{"formula": "LaAgSbF", "sg": "P4/nmm", "case": "-3% uniaxial strain along [001], other dimensions held", "xc": "DFT-r2SCAN", "mean nearest-neighbour distance [Å]": 2.716, "minimum first-shell distance around Ag [Å]": 2.830, "longest center-to-vertex distance in the Ag coordination polyhedron [Å]": 3.038}
{"formula": "Ta₂Co", "sg": "I4/mcm", "case": "+3% uniaxial strain along [110], other dimensions held", "xc": "DFT-r2SCAN", "mean nearest-neighbour distance [Å]": 2.580, "minimum first-shell distance around Co [Å]": 2.484, "longest center-to-vertex distance in the Co coordination polyhedron [Å]": 2.649}